Calculations on AlNbO4(110) (C2/m) on a PbSe(110) (Fm-3m) substrate with r2SCAN+rVV10 with HSE06 band edges (remark: this method missed its lab check) yield a conduction band lineup (AlNbO4 measured from PbSe) of 1.73 eV.